DFT results

Ru(0001), with a full layer of H in fcc hollows, C atom (in a molecule with no bond to the surface; bonded to 3 H and Si; one of 2 alike) of intact adsorbed SiMe2(NMe2)2, coverage 0.99 per nm² | r2SCAN ΔSCF on r2SCAN+rVV10 geometries (remark: not checked against measurements; at best metastable, as a reacted form is lower) | initial-state part of the C 1s shift (relative to C bonded to 3 H and Si in gaseous SiMe2(NMe2)2, after adding the adsorbate-free surface's work function): 0.92 eV